Computed values

r2SCAN meta-GGA gives monoclinic Mg1 Sc5 Si1 (#11) a formation enthalpy of -0.23 eV atom⁻¹. r2SCAN meta-GGA gives the (0001) facet of trigonal Fe6 O19 Ta4 (#162) (remark: may be polar) a surface formation energy of 0.77 J/m2. GGA-PBEsol predicts that cubic Fe2 Nb1 Ti1 (#225) has a magnetic moment of 0.21 μB/atom. r2SCAN meta-GGA predicts that rhombohedral Mg3 Mo1 O6 (#146) has a magnetic moment of 0.00 μB/atom. r2SCAN meta-GGA gives orthorhombic Ir1 O6 Y1 Zr1 (#29) a formation enthalpy of -2.62 eV atom⁻¹. HSE06 with spin-orbit coupling gives InSn2Sb (Pmmn) an E$_{inv}$ (HSE06, negative for inverted bands) of -0.38 eV. r2SCAN meta-GGA predicts that monoclinic B2 Mg4 Sn1 (#12) has a mass density of 3.28 g/cm³, a decomposition energy (negative if stable) of 96 meV/atom, a cohesive energy (E$_{coh}$) of 3.31 eV atom⁻¹ and a density of states at the Fermi level of 0.30 per eV per atom. G0W0 from r2SCAN gives K3AsS4 (Pnma) (start: r²SCAN) a lowest direct r2SCAN+G0W0 bandgap of 4.40 eV and a G₀W₀/r²SCAN gap difference E$_g$(direct) − E$_g$(fundamental) of 0.00 eV. r2SCAN+rVV10 predicts that triclinic O3 Se2 Te2 (#1) has a volume of 19.7 Å³/atom. r2SCAN+rVV10 gives tetragonal As4 Ga2 Mg1 Si1 (#121) a formation enthalpy of -0.41 eV atom⁻¹. r2SCAN meta-GGA gives orthorhombic In1 N3 Nd1 V1 (#44) a mass density of 6.89 g/cm³, a decomposition energy (negative if stable) of 117 meV/atom and a density of states at the Fermi level of 0.20 per eV per atom. r2SCAN meta-GGA gives monoclinic Mo4 N5 Y1 (#13) a volume of 12.1 Å³/atom.